1. monoclinic Cs2P4S11 in No. 5: r2SCAN+rVV10 V/N 26 Å3/atom
2. orthorhombic Ti2MnSi6 in No. 21: DFT (r2SCAN) calculated VBM–CBM gap 0.0 eV
3. tetragonal Ti4Rh in No. 139: DFT-PBE V/N 16 Å3/atom
4. tetragonal UOTe in No. 129: r2SCAN+rVV10 elastic bulk modulus 87 GPa, shear modulus G 55 GPa, tensile modulus 137 GPa